Task: estimate the BEEF-vdW result for the Zr_Mo defect (site 1 of 2) in hexagonal molybdenum mononitride (MoN) (P6₃/mmc, No. 194) (1 in 36).
Answer: near-Fermi-level density of states (DOS, window half-width ≈ 0.4 eV) 0.424 states/eV per atom

Q: What does DFT-LDA give for Zn substituting for Co (site 5 of 5) in Co5Ag3 (P3m1) (20% Zn)?
A: The near-Fermi-level density of states (DOS, window half-width ≈ 0.4 eV) is 0.808 states/eV per atom, the DOS spin polarization near E_F is -55.81 %, the net spin magnetic moment per cell is 6.666 μ_B and the maximum spin magnetic moment on a single atom is 1.731 μ_B.

Task: estimate the OFR2 result for the Ge_Al defect in tetragonal MoRu₃Al₂ intermetallic (P4/mmm, No. 123) (1 in 8).
Answer: near-Fermi-level density of states (DOS, window half-width ≈ 0.4 eV) 0.581 states/eV per atom

Q: What does r2SCAN+SOC give for the Si_Al defect in rhombohedral MgLaPt₄Al₂ intermetallic (R-3m, No. 166) (1 in 8)?
A: The near-Fermi-level density of states (DOS, window half-width ≈ 0.4 eV) is 0.351 states/eV per atom.

Task: estimate the r2SCAN meta-GGA result for monoclinic Ag₇Al₃ intermetallic (Pm, No. 6) (remark: doubtful).
Answer: near-Fermi-level density of states (DOS, window half-width ≈ 0.4 eV) 0.238 states/eV per atom

Q: What does r2SCAN meta-GGA give for the neutral Va_Se defect (site 1 of 4) in a sheet of zirconium tantalum selenide Zr₃TaSe₈ (36-atom cell)?
A: The near-Fermi-level density of states (DOS, window half-width ≈ 0.4 eV) is 0.318 states/eV per atom.

Task: estimate the OFR2 result for Ge substituting for In in UNi4In (F-43m) (1 in 4).
Answer: near-Fermi-level density of states (DOS, window half-width ≈ 0.4 eV) 1.201 states/eV per atom and maximum spin magnetic moment on a single atom 1.086 μ_B

Q: What does HSE06 hybrid DFT give for the neutral Ni_Hf defect (14-fold site) in hexagonal HfPdNiAl intermetallic (P-6m2, No. 187) (32-atom cell)?
A: The near-Fermi-level density of states (DOS, window half-width ≈ 0.4 eV) is 0.430 states/eV per atom.

Task: estimate the DFT (PBEsol) result for ZrAg2Si2 (Fmmm) (remark: doubtful: it relaxed to a cell whose proportions differ from the given one's by over 8%).
Answer: near-Fermi-level density of states (DOS, window half-width ≈ 0.4 eV) 0.312 states/eV per atom

Q: What does HSE06 hybrid DFT give for the Sr_La defect (9-fold site) in tetragonal lanthanum aluminum oxide La₃Al₂O₇ (I4/mmm, No. 139) (1 in 12) (remark: doubtful)?
A: The near-Fermi-level density of states (DOS, window half-width ≈ 0.4 eV) is 0.074 states/eV per atom.

Q: What does r2SCAN meta-GGA give for IrCu7 (P4/mmm)?
A: The near-Fermi-level density of states (DOS, window half-width ≈ 0.4 eV) is 0.531 states/eV per atom.

Task: estimate the r2SCAN meta-GGA result for trigonal Sc₃NiAl₅ intermetallic (P31m, No. 157).
Answer: near-Fermi-level density of states (DOS, window half-width ≈ 0.4 eV) 0.340 states/eV per atom